Computed values

Mo substituting for Cu at the Σ5 (210)[001] symmetric tilt grain boundary in fcc Cu, one Mo atom per 0.14 nm² of boundary, pulled along its normal at 0 K with the lateral lattice held, 30-site bicrystal 3.6 Å across at its narrowest with boundaries 12 Å apart / PBEsol (remark: not checked against measurements; usually a few % past an instability) / theoretical strength σ_th (maximum normal stress in tension) 23.1 GPa